Calculated properties

Q: What does r²SCAN+rVV10 give for a surface Rh atom (bonded to 9 Rh, and to B of the adsorbate; level with the adsorbate-free surface's top heavy atom; one of 2 alike) beside reacted BCl3 (split into BCl2 (on Rh) and Cl (on Rh)) on clean Rh(111) (adsorbate coverage of 1.01 per nm²) (remark: other products may be lower)?
A: The min. Rh-Rh bond distance is 2.65 Å, the maximum Rh–Rh bond length is 2.73 Å and the bond length between surface Rh and adsorbate B is 2.07 Å.